Calculated properties

- marcasite-type NiSe2, Pt(Ni) defect, 1 in 8: LDA (remark: doubtful: it includes the strain energy of another functional's geometry) ΔE_sub 0.21 eV
- MoVS3Se (P1), Nb substituting for Mo (next to 4 S and 2 Se), 1 in 4: vdW-DF (remark: doubtful: it includes the strain energy of another functional's geometry) ΔE_sub -0.83 eV
- Ti5C4O (R-3m), N substituting for C (site 1 of 2), 1 in 16: r²SCAN+rVV10 ΔE_sub -1.76 eV
- A15 AlNb3, Re(Nb) defect, 1 in 24: HSE06 ΔE_sub -0.55 eV
- ilmenite-type ZnSiO3 (R-3), Fe substituting for Zn, 1 in 8: PBEsol ΔE_sub 1.65 eV
- Cr (Pm-3n), V substituting for Cr (14-fold site), 1 in 32: PBEsol ΔE_sub -0.15 eV
- orthorhombic MoP2 (Cmc2_1), Ti(Mo) defect, 1 in 12: PBEsol ΔE_sub -0.46 eV
- tetragonal Na2RbCsS2 (P4mm), Cd(Na) defect, 1 in 8: PET-OMat-S (machine-learned potential) ΔE_sub 1.66 eV
- TaTe4 (C2/c), Lu substituting for Ta, 1 in 6: MACE-MPA-0+D3(BJ) (machine-learned potential) ΔE_sub -1.46 eV
- La3Ir2 (R-3), Hf substituting for La (14-fold site), 1 in 18: PBEsol ΔE_sub -0.01 eV
- orthorhombic AuAgBa4O6 (Cmcm), Cl(O) defect (site 3 of 3), 1 in 12: HSE06 (remark: doubtful: it includes the strain energy of another functional's geometry) ΔE_sub 1.73 eV
- rhombohedral LuLiC2O6 (R-3), In(Lu) defect, 1 in 4: PBEsol ΔE_sub 5.09 eV
- thortveitite-type Sc2Si2O7, Nb(Si) defect, 1 in 8: r²SCAN+D3(BJ)-ATM ΔE_sub 2.74 eV
- tetragonal Ti4O5 (I4/m), H(O) defect (4-fold site), 1 in 20: r²SCAN+D3(BJ) ΔE_sub 5.69 eV
- TaIrSi (F-43m), Ru substituting for Ir, 1 in 16: rev-vdW-DF2 (remark: doubtful: it includes the strain energy of another functional's geometry) ΔE_sub 1.41 eV
- Heusler FeCo2Ge (Fm-3m), Sn substituting for Co, 1 in 16: r2SCAN ΔE_sub 4.28 eV